DFT results

r2SCAN+U+rVV10 run on LiFe₂Br₆ (C2/c) finished: mean Bader charge (Li) = 0.90 e, mean Bader charge (Fe) = 1.31 e, mean Bader charge (Br) = -0.59 e
r2SCAN meta-GGA run on Tl₂ZrSi₃O₉ (P6₃/m) finished: mean Bader charge (Tl) = 0.83 e, mean Bader charge (Zr) = 2.79 e, mean Bader charge (Si) = 3.33 e, mean Bader charge (O) = -1.60 e
r2SCAN meta-GGA run on ZrCoSi₃ (Cmmm) finished: mean Bader charge (Zr) = 1.63 e, mean Bader charge (Co) = -1.43 e, mean Bader charge (Si) = -0.07 e
r2SCAN meta-GGA run on Ti₂PdSi₂ (C2/m) finished: mean Bader charge (Ti) = 1.34 e, mean Bader charge (Pd) = -1.24 e, mean Bader charge (Si) = -0.72 e
r2SCAN+U run on Sr4ZnFe3O12 (Im-3m) finished: mean Bader charge (Sr) = 1.64 e, mean Bader charge (Zn) = 1.46 e, mean Bader charge (Fe) = 1.97 e, mean Bader charge (O) = -1.16 e
r2SCAN+rVV10 run on LaTh4Se5 (C2/m) finished: mean Bader charge (La) = 1.45 e, mean Bader charge (Th) = 1.69 e, mean Bader charge (Se) = -1.64 e
r2SCAN meta-GGA run on Mg₈IrGa₂ (C2/m) finished: mean Bader charge (Mg) = 1.45 e, mean Bader charge (Ir) = -5.30 e, mean Bader charge (Ga) = -3.16 e
r2SCAN+rVV10 run on C₁₆H₁₃N₃O₄ (P1̄) finished: mean Bader charge (C) = 0.25 e, mean Bader charge (H) = 0.13 e, mean Bader charge (O) = -0.85 e, mean Bader charge (N) = -0.77 e
r2SCAN meta-GGA run on MgIr₂Ga (P4/mmm) finished: mean Bader charge (Mg) = 1.62 e, mean Bader charge (Ir) = -1.24 e, mean Bader charge (Ga) = 0.86 e
r2SCAN meta-GGA run on Mg5Au4Al (P4/mmm) finished: mean Bader charge (Mg) = 1.60 e, mean Bader charge (Au) = -1.74 e, mean Bader charge (Al) = -1.08 e
r2SCAN meta-GGA run on Y₁₀In₃As₃ (P6̄2m) finished: mean Bader charge (Y) = 1.37 e, mean Bader charge (In) = -2.35 e, mean Bader charge (As) = -2.07 e
r2SCAN meta-GGA run on Sc₄PdGe₃ (Pmm2) finished: mean Bader charge (Sc) = 1.53 e, mean Bader charge (Pd) = -1.71 e, mean Bader charge (Ge) = -1.47 e